Ba2HfTaO6 (space group P4/mmm)
functional: MS-PBEl
DOS within ~0.2 eV of E_F: 0.242 states/eV per atom

tetragonal MnFePtNi5 (space group P4/mmm, No. 123), constrained to the MnFeCoNi5 lattice
functional: DFT-PBEsol
DOS within ~0.2 eV of E_F: 0.885 states/eV per atom
degree of spin polarisation around E_F: -21.45 %
largest local magnetic moment (spin contribution): 3.084 Bohr magnetons

Fe3CuN (space group Pm-3m)
functional: TASK
DOS within ~0.2 eV of E_F: 0.624 states/eV per atom
degree of spin polarisation around E_F: -87.48 %
largest local magnetic moment (spin contribution): 2.814 Bohr magnetons

CoInRu4 (space group Pm), on the lattice of CoInNi4
functional: DFT-r2SCAN
DOS within ~0.2 eV of E_F: 1.009 states/eV per atom

CrPt5 (space group P4/mmm)
functional: DFT-PBEsol
DOS within ~0.2 eV of E_F: 1.239 states/eV per atom
degree of spin polarisation around E_F: 4.47 %
VRH shear modulus G: 99.80 GPa
VRH Young's modulus: 268.3 GPa
C11: 506.4 GPa
C12: 151.6 GPa

Hf2MnIr2NiAl2 (space group P-4m2), on the lattice of Ti2MnIr2NiAl2
functional: DFT-HSE06
DOS within ~0.2 eV of E_F: 0.247 states/eV per atom

tetragonal Mg5NiIn (space group P4/mmm, No. 123), ε_biax = +1.5% in the (001) plane
functional: DFT (LDA)
DOS within ~0.2 eV of E_F: 0.400 states/eV per atom

rhombohedral AuAgPd2In (space group R3m, No. 160), constrained to the AuAgCu2In lattice
functional: DFT-PBEsol
DOS within ~0.2 eV of E_F: 0.386 states/eV per atom

Co2ZrSi2 (space group I4/mmm), -3% uniaxial strain along [100]
functional: DFT-HSE06
DOS within ~0.2 eV of E_F: 0.283 states/eV per atom

cubic AuGeSb (space group F-43m, No. 216), uniaxial strain ε = +2% along [110]
functional: HSE12s
DOS within ~0.2 eV of E_F: 0.200 states/eV per atom
average v_F: 8.594 10⁵ m/s

tetragonal LaMnAl6 (space group P4/mmm, No. 123)
functional: DFT (LDA)
DOS within ~0.2 eV of E_F: 0.652 states/eV per atom
degree of spin polarisation around E_F: -38.75 %
VRH shear modulus G: 45.24 GPa
VRH Young's modulus: 115.2 GPa
C11: 140.5 GPa
C12: 47.94 GPa

rhombohedral Sc4AgHg2In (space group R-3m, No. 166), constrained to the Sc4AgZn2In lattice
functional: DFT-r2SCAN
DOS within ~0.2 eV of E_F: 0.836 states/eV per atom

orthorhombic Zr3NbTi2Ge4 (space group Amm2, No. 38), ε_biax = -1.6% in the (100) plane
functional: WC
DOS within ~0.2 eV of E_F: 0.875 states/eV per atom

Sc2ZrPd (space group P4/mmm), +1% biaxial strain in the (001) plane
functional: HSE12s
remark: doubtful: the average over energy may be far from the value at the Fermi level itself, and can even change the other way
DOS within ~0.2 eV of E_F: 0.843 states/eV per atom

A15 V3Si (space group Pm-3n)
functional: LAK
DOS within ~0.2 eV of E_F: 1.372 states/eV per atom

cubic V2CrFe (space group Fm-3m, No. 225)
functional: DFT-r2SCAN
remark: doubtful: a missing or small moment may come from starting with too little spin, or none
DOS within ~0.2 eV of E_F: 0.344 states/eV per atom
average v_F: 3.314 10⁵ m/s
VRH shear modulus G: 120.4 GPa
VRH Young's modulus: 311.3 GPa
C11: 507.1 GPa
C12: 121.3 GPa

monoclinic Al3Te2Se2 (space group C2/m, No. 12)
functional: vdW-DF3-opt2
DOS within ~0.2 eV of E_F: 0.225 states/eV per atom

hexagonal LuNi5 (space group P6/mmm, No. 191), uniaxial [0001] strain of +3%, laterally clamped
functional: DFT-r2SCAN
DOS within ~0.2 eV of E_F: 0.760 states/eV per atom
degree of spin polarisation around E_F: -54.75 %
largest local magnetic moment (spin contribution): 0.478 Bohr magnetons

ZrGa3 (space group I4/mmm)
functional: MS2
DOS within ~0.2 eV of E_F: 0.272 states/eV per atom
average v_F: 7.535 10⁵ m/s

tetragonal La5As4Bi (space group I4/mmm, No. 139), uniaxial strain ε = -2% along [110]
functional: DFT-PBEsol
DOS within ~0.2 eV of E_F: 0.111 states/eV per atom
energy difference ΔE with respect to the unstrained lattice: 6.417 meV/atom
longitudinal stress in uniaxial tension (+) or compression (−): -3.512 GPa

tetragonal Ba3NaMg4 (space group P4/mmm, No. 123)
functional: HSE12s
DOS within ~0.2 eV of E_F: 0.727 states/eV per atom

HfS (space group P63/mmc)
functional: DFT (LDA)
DOS within ~0.2 eV of E_F: 0.298 states/eV per atom
average v_F: 4.995 10⁵ m/s
VRH shear modulus G: 108.5 GPa
VRH Young's modulus: 271.5 GPa
C11: 265.1 GPa
C12: 141.5 GPa

cubic Li2CdSn (space group F-43m, No. 216)
functional: sX-LDA
DOS within ~0.2 eV of E_F: 0.092 states/eV per atom

rhombohedral Ta2CoCuAl4 (space group R-3m, No. 166)
functional: DFT-r2SCAN
DOS within ~0.2 eV of E_F: 0.619 states/eV per atom